Calculated properties

With r²SCAN+rVV10, we obtain for InBrCl4 in C2/c, #15 a mean Bader charge on indium atoms of 1.73 e, a mean Bader charge on bromine atoms of 0.19 e and a mean Bader charge on chlorine atoms of -0.48 e.
With r²SCAN+rVV10, we obtain for Tl2BiPuS4 in P2/m, #10 a mean Bader charge on thallium atoms of 0.60 e, a mean Bader charge on bismuth atoms of 1.35 e, a mean Bader charge on plutonium atoms of 1.81 e and a mean Bader charge on sulfur atoms of -1.09 e.
With DFT (r2SCAN), we obtain for V5W2Mo in I4/mmm, #139 a mean Bader charge on vanadium atoms of 0.54 e, a mean Bader charge on tungsten atoms of -0.88 e and a mean Bader charge on molybdenum atoms of -0.92 e.
With r²SCAN+rVV10, we obtain for FrMnAs in P4/nmm a mean Bader charge on francium atoms of 0.67 e, a mean Bader charge on manganese atoms of 0.81 e and a mean Bader charge on arsenic atoms of -1.48 e.